Simulation summary

Q: What does r2SCAN+rVV10 give for the band of the O-H stretch of weakly hydrogen-bonded OH bonded to Si (the lower in wavenumber of 2 such; one mode per cell) at the reacting site after the step Hf-O-H* + ZrCl4 → Hf-O-ZrCl3* + HCl (earlier: HfCl4 binds at O-H and loses Cl as HCl, then H2O replaces the grafted group's Cl with OH, releasing HCl (three times)) on α-cristobalite SiO2(101) with 4.9 single silanols per nm² (1.6 nm² cell) (remark: not checked against measurements; the product may have lower forms)?
A: The IR intensity per cell with the field normal to the surface is 170 km/mol.

Q: What does PBEsol give for the band of the twist of BH2 bonded to Ge and Si (mixed with the Ge-B stretch of BH2 bonded to Ge and Si; the higher in wavenumber of 2 such; one mode per cell) at the reacting site after the step BH3(g) + H* → BH2* + H2(g) (at a surface Ge atom next to Si) on H-covered Si(001)-2×1 (2.4 nm² cell) (remark: not checked against measurements; the product may have lower forms; rough, from few k-points)?
A: The integrated IR absorption intensity per cell, summed over both in-plane polarisations is 290 km/mol.